DFT results

[r2SCAN+rVV10//rev-vdW-DF2] atomic O on C-precovered Mo(110) (7.1 C/nm²), in-plane cell area 1.12 nm² (remark: the same calculation in rev-vdW-DF2 missed its lab check on clean surfaces; the surface itself rearranges; the layer rearranges into a lower form than its reference; the layer has a lower arrangement that the search missed; the search may have missed a lower arrangement of the layer; may include a further rebuilding of the surface): formation energy (against H2O(g) and H2(g)) = -1.99 eV, change in adsorption energy from the clean surface (positive if weaker) = -0.07 eV
[HSE06] nitrogen substituting for oxygen in amorphous InGaZnO4 with a low density of 5.24 g/cm³, mean over 3 sites with 1 In + 1 Ga + 1 Zn around the defect's anion, Fermi level at the conduction band minimum, against ½N2 and ½O2 (remark: a learned potential made the glass; not checked against measurements, and a related check on crystals missed; a single hole may be bound too weakly): formation energy (charge 0) = 4.56 eV